Computed values

LAK on r²SCAN geometries predicts that a Ga atom (with a share of the trapped electrons; neighbours O at 1.84, 1.94 and 1.95 Å; nearest metal Ga at 2.56 Å; 1.67 Å from the defect) at an O vacancy (charge 0; the missing O was bonded to 2 In and 2 Ga; nearest metals Ga at 1.5 Å, Ga at 1.7 Å, In at 2.5 Å, In at 2.7 Å and In at 3.6 Å) in amorphous In-Ga oxide (In:Ga = 3:1) (remark: such values missed their lab check; a learned potential made the glass) has a ⁷¹Ga quadrupole coupling C_Q (eQV_zz/h) of -20.7 MHz and a η (EFG) of 0.71.
r2SCAN gives an As vacancy near the interface of Al2O3 on As-terminated In0.5Ga0.5As(001) (9.7 Å into the In0.5Ga0.5As from interface 1, the upper As-terminated (001) face of In0.5Ga0.5As against Al2O3, at a site bonded to 2 Ga + 2 In) (remark: one site in one model; not converged with the cell's size; the same calculation in HSE06 missed its lab check) a U_eff (q = 0) of -0.06 eV and a U_eff (q = -1) of 0.42 eV.
ωB97X-D3(BJ) predicts that the transition state of the gas-phase ligand exchange MoBr4 + SiCl4 → MoBr3Cl + SiBrCl3 (triplet path) has a bond-forming Si···Br distance of 2.50 Å and a MBO(Si···Br) for the bond being formed of 0.67.
DD-PBE0 on HSE06 geometries gives C on O's site next to C on O's site in monoclinic ZrO2 (P21/c) (charge -1, spin 1/2, on the O site with 4 Zr at a mean 2.21 Å and the O site with 3 Zr at a mean 2.09 Å, about C1 symmetry, nucleus: Zr with 5 O at 2.04 to 2.51 Å and 2 C at 2.14 to 2.18 Å, 2.18 Å from the atom with the most spin) (remark: this charge is never the stable one) an atomic spin population (Voronoi partitioning) of 0.018 electrons.
PW6B95-D3(BJ)//ωB97X-D3(BJ) gives the vapor-phase conversion of WH3F3 and AlH3 into WH4F2 and AlH2F by exchange of ligands (remark: not checked against measurements) a heat of reaction ΔH at 298 K of -67.9 kJ/mol.
r²SCAN+rVV10//rev-vdW-DF2 predicts that H scission from adsorbed tmeda to give CH3N(CH3)CH2CHN(CH3)CH3* and H* on Co/Si-terminated CoSi2(110) (tmeda: tetramethylethylenediamine) (remark: the same calculation in rev-vdW-DF2 missed its lab check) has a forward activation barrier from the adsorbed reactant of 0.92 eV and an Ea,app (from the gas-phase reactant) of -0.79 eV.
PBEsol on HSE06 geometries gives Ga-site Ti in beta-gallia (#12) (charge 0, spin 1/2, on the Ga site with 6 O at a mean 2.00 Å, about Cs symmetry) a total spin population on the Ga atoms of 0.14 electrons, a total spin population on the O atoms of 0.20 electrons and a total spin population on the Ti atoms of 0.66 electrons.
HSE06 at r²SCAN's lattice predicts that Al-site Si complexed with interstitial H in θ-aluminium oxide (charge 0, C1 symmetry, local vibrational mode: the highest of 3, mainly a stretch of Si-H) has a vibrational frequency in the harmonic approximation of 2207 cm^-1.